[ωB97M-V//ωB97X-D3(BJ)] bond scission in a free RuF(NH₂) molecule to form RuF and NH₂ (remark: not checked against measurements): D_0 = 3.20 eV
[RPBE//rev-vdW-DF2] AlO adsorbate on Ru(0001) (remark: the same calculation in rev-vdW-DF2 missed its lab check): formation energy relative to Al(s), H₂O(g) and H₂(g) = -0.56 eV
[ωB97M-V/C-PCM//B3LYP-D4] wet-etch step in which HF₂⁻(aq) breaks the Si-Si bond of SiH(GeH₃)₂-SiH₃ (cluster model of SiGe), 3 additional explicit H₂O, etchant at 1 mol L⁻¹, associative reaction path (remark: this method missed its lab check; no saddle was found, so a constrained structure stands in for it): ΔG(separated reactants → TS2) for Si–Si bond cleavage at 25 °C = 115.5 kJ/mol
[r²SCAN+rVV10//rev-vdW-DF2] SiH adsorbate on Cu(111) (remark: the same calculation in rev-vdW-DF2 missed its lab check): formation energy with SiH₄(g) and H₂(g) as reference states = -0.20 eV